According to DFT (r2SCAN), Co2 In3 Pd11 S2 (#139) (remark: the magnetic order is undecided) has a magnetization M of 0.00 μB/atom.
At the DFT (r2SCAN) level, Al6 Cu1 La2 Ni1 (#109) shows a V/N of 19.4 Å³/atom.
According to r²SCAN+U, Mn1 O2 Zn1 (#122) has a bulk elastic modulus of 134 GPa.
At the DFT (r2SCAN) level, Cd3 O6 Rh1 (#206) shows a site magnetic moment (max.) of 0.98 μB, a magnetic polarization J of 0.00 T and an E(lowest non-FM order) − E(FM) of -46 meV per magnetic atom.
According to DFT (r2SCAN), Bi1 K1 O6 Tc2 (#146) has a magnetization M of 0.00 μB/atom.
At the r²SCAN+rVV10 level, As2 O5 Zr1 (#15) shows a formation energy of -2.13 eV atom⁻¹.
At the DFT (r2SCAN) level, Fe3 Zn1(100) surface (#225) shows an E_surf of 2.10 J/m^2.
According to r²SCAN+rVV10, NaBaSb (P-62m) has a bulk elastic modulus of 29 GPa.
According to r²SCAN+rVV10, Se2 Te1 (#40) has a V/N of 33.6 Å³/atom.
According to r²SCAN+U, Cu1 F6 Fe1(11-20) surface (#155) has an E_surf of 0.84 J/m^2.
At the a photovoltaic cell's simulation (drift-diffusion from r²SCAN+rVV10 and HSE06, with an input set by hand) level, Ga2 Li1 Sb1 Se2 (#119) (light: sun, lifetime: 1, gap: HSE06, bands: semilocal, shift: 0.8) (remark: with an input set by hand) shows a solar cell efficiency of 18.6 %, an open-circuit photovoltage under sunlight of 0.92 V, a short-circuit responsivity under the solar spectrum of 251 mA/W and a FF (solar illumination) of 81 %.
According to DFT (r2SCAN), O1 Ru1 Ti2 (#187) has a magnetization M of 0.00 μB/atom.
According to DFT (r2SCAN), Mn6 Nb2 V1(101) surface (#8) has an E_surf of 1.99 J/m^2.
At the DFT (r2SCAN) level, the (001) surface of ZrNb3Cr2Mn6 (Cm) shows an E_surf of 2.32 J/m^2.
At the DFT (r2SCAN) level, Al1 N3 (#5) shows a magnetization M of 0.00 μB/atom.
According to DFT (r2SCAN), Ru1 Se6 Sn2 (#11) has a ρ of 5.86 g/cm^3, an energy relative to the most stable decomposition products of 49 meV/atom and an atomization energy per atom of 3.52 eV atom⁻¹.